Computed values

When AgPbIrH6 (P3m1) is calculated with DFT (PBEsol), the harmonic mean of the directional hole effective masses is 0.663 m_e, the C11 is 63.50 GPa, the C12 is 59.51 GPa, the C13 is 9.35 GPa and the C33 is 39.50 GPa.
When rhombohedral P2STe2 (R-3m) is calculated with DFT (LDA) (remark: without LO-TO splitting), the highest-frequency Γ mode without LO–TO splitting is 344 cm⁻¹.
We ran DFT (r2SCAN) on In4BPSb4 (R3m) and found that its cell volume per atom is 30.6 Å³ per atom.
We ran r2SCAN+SOC on orthorhombic NbPt (Amm2) (uniaxial strain ∥ [001]: +1%) and found that its calculated VBM–CBM gap is 0.00 eV. Measurements on unstrained NbPt (phase not stated) find a band gap of 0 eV (a metal, no gap).
When orthorhombic Si8TaW3 (Pmmm) is calculated with MS-PBEl, the enthalpy of formation is -0.29 eV/atom.
We ran vdW-DF2 on rhombohedral B2CaGeO6 (R-3) and found that its frequency of the lowest Γ-point optical mode (negative values denote imaginary frequencies) is 180.4 cm⁻¹.
We ran DFT (LDA) on rhombohedral ordered Cs0.8K0.2H (R-3m) (remark: without LO-TO splitting) and found that its highest-frequency Γ mode without LO–TO splitting is 689 cm⁻¹.
We ran DFT (r2SCAN) on tetragonal Cu3Ni (I4/mmm) and found that its a-axis lattice constant is 3.571 Å, its c-axis lattice parameter is 6.981 Å, its volumetric mass density is 9.301 g/cm3, its average nearest-neighbour interatomic distance is 2.497 Å and its shortest interatomic distance involving Ni is 2.497 Å.
When Na2HgSiS4 (I-42m) is calculated with AM05, the cell volume per atom is 24.3 Å³ per atom.
When rhombohedral AuSbSn2 (R3m) is calculated with DFT (PBEsol), the bulk resistivity × MFP, directional mean is 10.34 10⁻¹⁶ Ω m², the resistivity–mean free path product in the basal plane is 14.76 10⁻¹⁶ Ω m², the (ρλ)_c is 6.464 10⁻¹⁶ Ω m², the VRH Poisson's ratio is 0.399, the polycrystalline longitudinal elastic wave velocity vl is 3.081 km/s and the vt (polycrystal) is 1.265 km/s.
When rhombohedral F6SnZn (R-3) (biaxially strained by -1.5% in the (0001) plane) is calculated with DFT (r2SCAN) (remark: without LO-TO splitting), the highest-frequency Γ mode without LO–TO splitting is 615 cm⁻¹.
When Co2TiSi2 (I4/mmm) is calculated with hybrid DFT (HSE06), the bulk modulus B0 is 205 GPa.
We ran DFT (LDA) on cubic IrTa2Ti (Fm-3m) (remark: without LO-TO splitting) and found that its highest-frequency Γ mode without LO–TO splitting is 276 cm⁻¹.
When HgZnPb2Bi4 (I-4) is calculated with DFT (LDA), the N(E) within ~0.2 eV of EF is 0.187 states/eV per atom.
When Ba2ZrGeO6 (Fm-3m) is calculated with hybrid DFT (HSE06), the calculated direct band gap is 5.731 eV.
When cubic Hf3NV (Pm-3m) is calculated with r2SCAN+SOC, the calculated VBM–CBM gap is 0.00 eV.
We ran hybrid DFT (HSE06) on orthorhombic Cr4N (Cmmm) (5 GPa) and found that its cell volume per atom is 9.9 Å³ per atom.
We ran PBEsol+SOC on triclinic As2Cd2CuO8 (P-1) and found that its highest spin magnetic moment among all atomic sites is 0.596 μB and its magnitude of the largest atomic orbital magnetic moment is 0.088 μB.
When GaP is calculated with DFT (r2SCAN), the κl,avg (300 K) is 102.9 W/m-K and the average lattice thermal conductivity of the isotopically pure crystal at room temperature is 114.2 W/m-K. Measurements on it find a thermal conductivity of 110 W/(m K) (298 K, undoped).
When AgCN (P6mm) is calculated with PET-OMAD-S+D3(BJ) (machine-learned potential) (remark: doubtful: it relaxed to a cell whose proportions differ from the given one's by over 8%), the C11 is 31.33 GPa, the C12 is 11.04 GPa, the C13 is 6.20 GPa, the C33 is 605.4 GPa and the C44 is -6.76 GPa.
We ran DFT (r2SCAN) on InGa3Sb3As (Pmm2) (+1.5% uniaxial strain along [100]) and found that its frequency of the lowest Γ-point optical mode (negative values denote imaginary frequencies) is 44.35 cm⁻¹.
When tetragonal Fe2MnNi3 (P4/mmm) is calculated with DFT (PBEsol), the frequency of the lowest Γ-point optical mode (negative values denote imaginary frequencies) is 139.9 cm⁻¹.
We ran DFT (PBEsol) on Cs2Rb2Au2HCl (P2/m) and found that its average high-frequency dielectric constant is 3.499 and its polarization-averaged long-wavelength refractive index is 1.871.
We ran vdW-DF-cx on tetragonal AlCHf2In (P4/mmm) (remark: doubtful: it includes the strain energy of another functional's geometry) and found that its enthalpy of formation is -0.30 eV/atom.
When tetragonal AlGa3La (I4mm) is calculated with MACE-MPA-0 (machine-learned potential), the enthalpy of formation is -0.48 eV/atom.
When Sc2NiAs (Amm2) (-1% biaxial strain in the (001) plane) is calculated with hybrid DFT (HSE06), the N(E) within ~0.2 eV of EF is 0.364 states/eV per atom, the average Fermi velocity is 4.178 10⁵ m/s, the elastic strain energy is 2.352 meV/atom and the average in-plane normal stress (+ tensile, − compressive) is -2.205 GPa.
When Cs2Al2Sb2S (C2/m) is calculated with PET-OMAD-S (machine-learned potential), the bulk modulus B0 is 22 GPa.
We ran DFT (r2SCAN) on Ti3Hf (Amm2) and found that its N(E) within ~0.2 eV of EF is 0.887 states/eV per atom, its average Fermi velocity is 2.957 10⁵ m/s, its isotropically averaged Drude plasma energy is 3.642 eV and its bulk resistivity × MFP, directional mean is 13.84 10⁻¹⁶ Ω m².
When BaSr2As2 (P-3m1) is calculated with DFT (LDA), the bulk modulus B0 is 28 GPa.
When rhombohedral BiTe2Tl (R3m) is calculated with AFQMC, the cohesive energy is 2.751 eV/atom.
We ran AM05 on triclinic MoV4 (P-1) and found that its calculated VBM–CBM gap is 0.00 eV.
We ran hybrid DFT (HSE06) on orthorhombic GeOSr3 (Imma) (remark: without LO-TO splitting) and found that its highest-frequency Γ mode without LO–TO splitting is 343 cm⁻¹.